Computed values

Formula; Case; Functional; Remark; Vacuum level with the adsorbate relative to that of the adsorbate-free surface [eV]
β-Si₃N₄(0001) slab terminated by 6.0 NH₂ and 6.0 NH per square nanometer of surface; reacted O3 (split into O2 (on Si) and H2NO (with NH2 from the slab, with no bond to the surface)), adsorbed at an areal density of 0.67/nm²; r2SCAN on r2SCAN+rVV10 geometries; other products may be lower; 0.47